DFT results

Q: What does GGA-PBEsol give for Nb₂AlB₆ (space group P6/mmm)?
A: The rigidity modulus is 160 GPa and the elastic modulus (E) is 395 GPa.

Task: estimate the r2SCAN meta-GGA result for CsCl-type ScCo.
Answer: formation energy per atom -0.3 eV/atom

Task: estimate the r2SCAN meta-GGA result for Rh₁₆W₇O₄₄(ClO₄) (space group Fmmm).
Answer: atomic volume 11 Å3/atom

Task: estimate the GGA-PBEsol result for the (103) surface of Sc3Bi2S (space group Immm).
Answer: E_surf 0.5 J/m^2